Compound; Space group; Case; measured; Functional; Remark; Result
tetragonal diiron boride; No. 140; substitutional Ga on the B site (GaB), 6.25% Ga doping; -; DFT (PBEsol); -; "cell parameter a 5.031 Å; lattice parameter c 4.195 Å; avg. dopant–NN distance (10 neighbors) 2.271 Å; per-atom volume change ΔV/V0 2.813 %"
Nb; Im-3m; Rh substituting for Nb, 1 in 32; -; HSE06 hybrid DFT; -; density of states N(E) averaged over approximately EF ± 0.4 eV 1.092 states/eV per atom
Ti5CuSb2; C2/c; Fe substituting for Cu, 1 in 4; -; HSE06 hybrid DFT; -; substitution energy E_sub 1.16 eV
orthorhombic AlCr₂VB₄; No. 47; substitutional W on the vanadium site (W_V), 1 out of 4; -; r2SCAN meta-GGA; -; density of states N(E) averaged over approximately EF ± 0.4 eV 0.355 states/eV per atom
monoclinic Ga₆AuCu₅Mn₆; No. 12; dopants on nearby sites; -; HSE06 hybrid DFT; -; "density of states N(E) averaged over approximately EF ± 0.4 eV 0.312 states/eV per atom; spin polarization near the Fermi level -49.23 %; net spin magnetic moment per cell 45.87 μ_B; largest single-site spin moment (m_max) 4.104 μ_B"
zinc-blende ZnO; -; substitutional Ru on the Zn site (RuZn), 1 out of 16; -; AM05; doubtful: the moment doesn't fit the electron count, so bands are partly filled on this k-mesh; "net spin magnetic moment per cell 4.405 μ_B; largest single-site spin moment (m_max) 3.210 μ_B"
rhombohedral ZrMnY₂S₆; No. 146; neutral vacancy on the S sublattice (VS) (site 2 of 2), 30-atom simulation cell; -; r2SCAN meta-GGA; doubtful: the moment doesn't fit the electron count, so bands are partly filled on this k-mesh; "net spin magnetic moment per cell 14.27 μ_B; largest single-site spin moment (m_max) 4.411 μ_B"
HgO; C2/c; Ag substituting for Hg, 1 in 18; undoped HgO (Pnma): band gap 2.21 eV (300 K); HSEsol; -; "calculated max. energy gap near EF 1.535 eV; calculated energy gap between occupied and unoccupied states 1.535 eV; net spin magnetic moment per cell 1 μ_B; largest single-site spin moment (m_max) 0.456 μ_B"
WMoSSe3; P2/m; Bi substituting for Se (site 3 of 3), 1 in 12; -; HLE17; -; "net spin magnetic moment per cell 1.002 μ_B; largest single-site spin moment (m_max) 0.214 μ_B"
LaFeCoAsN; Cmc21; -; -; r2SCAN meta-GGA; doubtful: the reference from which the result counts may be unsound; enthalpy of mixing ΔH_mix from the Cmcm end members LaCo₂AsN and LaFe₂AsN -97.48 meV per atom
tetragonal GaIn₈Ca₂; No. 123; neutral C interstitial (Cᵢ), vs. pure elements, 33 atoms/cell; -; MACE-MPA-0 (machine-learned potential); -; defect formation energy 2.44 eV
MgScNi; Cmcm; (001) surface, 5.7 Å film; -; HSE06 hybrid DFT; -; vacuum work function 3.66 eV